a-ZrO2 on a-SiO2, O vacancy (charge +2; 2.8 Å into the amorphous ZrO2 from the interface; nearest its centre are O at 1.6 Å, O at 1.6 Å and Zr at 1.6 Å) in a stack / PBEsol on HSE06 geometries (remark: atoms' shifts narrowly missed their lab check; one small model of the interface; includes a wider rearrangement of the stack; atoms move off their sites) / initial-state contribution to the defect-induced O 1s binding-energy shift of an atom 3.0 Å from the defect's center -0.09 eV / initial-state contribution to the defect-induced O 1s binding-energy shift of an atom 3.1 Å from the defect's center 0.47 eV / defect-induced O 1s XPS binding energy shift in the initial-state approximation for an atom located 3.2 Å from the center of the defect, ranked 3rd of the 3 types there in descending order of value 0.27 eV / defect-induced O 1s XPS binding energy shift in the initial-state approximation for an atom located 3.2 Å from the center of the defect, ranked 2nd of the 3 types there in descending order of value 0.58 eV / defect-induced ΔEB(O 1s) (initial state, one atom 3.2 Å from the defect center, highest of 3 distinct values there) 0.82 eV / initial-state contribution to the defect-induced Zr 3d binding-energy shift of an atom 3.2 Å from the defect's center 0.19 eV
a-HfO2 on a-Al2O3, O vacancy (charge +2; 0.1 Å into the amorphous Al2O3 from the interface; nearest its centre are O at 2.1 Å, Al at 2.1 Å and O at 2.4 Å) in a stack / PBEsol on HSE06 geometries (remark: atoms' shifts narrowly missed their lab check; one small model of the interface; includes a wider rearrangement of the stack; atoms move off their sites; a lower structure may be missing) / defect-induced O 1s BE shift without final-state effects (one atom 3.2 Å from the defect center, lower signed value of the 2 site types there) -0.65 eV / defect-induced O 1s core-level binding energy shift (initial-state approximation, single atom at 3.2 Å from the defect centre, higher-valued of 2 groups there) 0.28 eV / initial-state contribution to the defect-induced Al 2p binding-energy shift of an atom 3.2 Å from the defect's center 0.23 eV / initial-state contribution to the defect-induced Al 2p binding-energy shift of an atom 3.4 Å from the defect's center 0.18 eV / initial-state contribution to the defect-induced O 1s binding-energy shift of an atom 3.4 Å from the defect's center 0.26 eV
a-HfO2 on a-InGaZnO4, O vacancy (charge +2; 1.8 Å into the amorphous HfO2 from the interface; nearest its centre are O at 1.8 Å, Hf at 2.2 Å and O at 2.4 Å) in a stack / PBEsol on HSE06 geometries (remark: atoms' shifts narrowly missed their lab check; one small model of the interface) / initial-state contribution to the defect-induced O 1s binding-energy shift of an atom 1.8 Å from the defect's center 0.90 eV / initial-state contribution to the defect-induced Hf 4f binding-energy shift of an atom 2.2 Å from the defect's center 0.44 eV / initial-state contribution to the defect-induced O 1s binding-energy shift of an atom 2.4 Å from the defect's center 0.76 eV / initial-state contribution to the defect-induced Hf 4f binding-energy shift of an atom 2.4 Å from the defect's center 0.48 eV / initial-state contribution to the defect-induced O 1s binding-energy shift of an atom 2.5 Å from the defect's center 0.50 eV / initial-state contribution to the defect-induced Hf 4f binding-energy shift of an atom 2.5 Å from the defect's center 0.09 eV
SiO2/4H-SiC structure with polar interfaces, interstitial H (charge +1; 1.1 Å into the amorphous SiO2 from the interface at the Si face (0001) of 4H-SiC; nearest its centre are H at 0.0 Å, C at 1.1 Å and H at 1.8 Å) in a stack / PBEsol on HSE06 geometries (remark: atoms' shifts narrowly missed their lab check; one small model of the interface) / defect-induced O 1s BE shift without final-state effects (one atom 3.1 Å from the defect center, lower signed value of the 2 site types there) 0.35 eV / defect-induced O 1s core-level binding energy shift (initial-state approximation, single atom at 3.1 Å from the defect centre, higher-valued of 2 groups there) 0.48 eV / initial-state contribution to the defect-induced O 1s binding-energy shift of an atom 3.4 Å from the defect's center 0.25 eV / defect-induced O 1s BE shift without final-state effects (one atom 3.5 Å from the defect center, lower signed value of the 2 site types there) 0.25 eV / defect-induced O 1s core-level binding energy shift (initial-state approximation, single atom at 3.5 Å from the defect centre, higher-valued of 2 groups there) 0.44 eV / defect-induced Si 2p BE shift without final-state effects (one atom 3.5 Å from the defect center, lower signed value of the 2 site types there) 0.25 eV
orthorhombic Hf0.5Zr0.5O2 slab between the (111) surfaces of two TiN electrodes, with a further 5.6 O atoms per square nanometre, Mg on Hf's site (3.0 Å into the orthorhombic Hf0.5Zr0.5O2 from the electrode's outer plane that the polarization points towards; nearest its centre are Mg at 0.0 Å, O at 2.0 Å and O at 2.1 Å) in a stack / PBEsol on r2SCAN geometries (remark: atoms' shifts narrowly missed their lab check; one small model of the interface; the oxide has a head-to-head domain wall) / initial-state ΔBE(O 1s) due to the defect (avg. of 2 atoms, 3.6 Å from defect center) -0.11 eV / initial-state contribution to the defect-induced Ti 2p binding-energy shift of an atom 3.7 Å from the defect's center 0.09 eV
amorphous Hf0.5Zr0.5O2 on amorphous SiO2, O vacancy (charge 0; 0.3 Å into the amorphous Hf0.5Zr0.5O2 from the interface; nearest its centre are Si at 1.4 Å, Zr at 2.0 Å and O at 2.5 Å) in a stack / PBEsol on HSE06 geometries (remark: atoms' shifts narrowly missed their lab check; one small model of the interface) / initial-state contribution to the defect-induced O 1s binding-energy shift of an atom 2.8 Å from the defect's center 0.05 eV / initial-state contribution to the defect-induced O 1s binding-energy shift of an atom 2.9 Å from the defect's center -0.01 eV / initial-state contribution to the defect-induced O 1s binding-energy shift of an atom 3.1 Å from the defect's center -0.03 eV / initial-state contribution to the defect-induced O 1s binding-energy shift of an atom 3.2 Å from the defect's center -0.01 eV / initial-state contribution to the defect-induced Si 2p binding-energy shift of an atom 3.2 Å from the defect's center -0.18 eV / initial-state contribution to the defect-induced Hf 4f binding-energy shift of an atom 3.3 Å from the defect's center -0.09 eV
amorphous SiO2 with a monoclinic HfO2(001) overlayer, O vacancy (charge -2; 2.5 Å into the monoclinic HfO2 from the interface; nearest its centre are Hf at 1.8 Å, Hf at 2.0 Å and Hf at 2.2 Å) in a stack / PBEsol on HSE06 geometries (remark: atoms' shifts narrowly missed their lab check; one small model of the interface) / defect-induced O 1s core-level binding energy shift (initial-state approximation, single atom at 2.6 Å from the defect centre, higher-valued of 2 groups there) -0.38 eV / defect-induced O 1s BE shift without final-state effects (one atom 2.8 Å from the defect center, lower signed value of the 2 site types there) -0.67 eV / defect-induced O 1s core-level binding energy shift (initial-state approximation, single atom at 2.8 Å from the defect centre, higher-valued of 2 groups there) -0.61 eV / initial-state ΔBE(O 1s) due to the defect (avg. of 2 atoms, 3.1 Å from defect center) -0.47 eV / initial-state contribution to the defect-induced O 1s binding-energy shift of an atom 3.4 Å from the defect's center -0.56 eV / initial-state contribution to the defect-induced O 1s binding-energy shift of an atom 3.5 Å from the defect's center -0.53 eV
amorphous ZrO2 on amorphous Al2O3, O vacancy (charge +2; 0.1 Å into the amorphous Al2O3 from the interface; nearest its centre are O at 0.3 Å, Al at 1.8 Å and Zr at 2.2 Å) in a stack / PBEsol on HSE06 geometries (remark: atoms' shifts narrowly missed their lab check; one small model of the interface; includes a wider rearrangement of the stack; atoms move off their sites; the defect has rebonded away from its first site) / initial-state contribution to the defect-induced O 1s binding-energy shift of an atom 3.4 Å from the defect's center 0.50 eV / initial-state contribution to the defect-induced O 1s binding-energy shift of an atom 3.5 Å from the defect's center 0.21 eV / initial-state contribution to the defect-induced Al 2p binding-energy shift of an atom 3.5 Å from the defect's center 0.20 eV / initial-state contribution to the defect-induced Al 2p binding-energy shift of an atom 3.6 Å from the defect's center 0.24 eV